First-principles data

r2SCAN gives a Ga atom (with a share of the trapped electrons; neighbours O at 1.89, 1.94 and 2.01 Å; nearest metal Ga at 2.56 Å; 1.5 Å from the defect) at an O vacancy holding one H (charge -1; as H on metal; the missing O was bonded to 3 Ga and 1 Zn; nearest metals Ga at 1.5 Å, Ga at 1.8 Å, Zn at 2.2 Å, Ga at 2.4 Å and Zn at 3.4 Å) in a-In–Ga–Zn–O with cation ratio In:Ga:Zn = 1:4:1 (remark: a learned potential made the glass; it may ionize in a larger cell; metals trap two of the electrons, and in HSE06 such forms are almost never as stable as charge +1) a change in atomic-sphere s occupancy Δns (same atom, with the defect minus without) of 0.10.

HSE06 ΔSCF on r2SCAN+rVV10 geometries gives a Hf atom (bonded to 4 Br, and to F of the surface) of intact adsorbed HfBr4 on β-phase Si3N4(0001) with F and NH densities of 6.0 and 6.0 per nm² (adsorption density 0.67 nm⁻²) (remark: not checked against measurements; less sure for a transition metal in a compound) a XPS chemical shift of Hf 4f7/2 vs. Hf bonded to 4 Br in HfBr4(g) of -1.00 eV.